Calculations on Sb4Te3 [R-3m, No. 166] (at 300 K) with r2SCAN+rVV10 yield a cubic forces at classical thermal displacements percent of harmonic of 21, a four phonon percent of heat carrying phonons scattering of 13 and a tunnelling percent of conductivity of 9.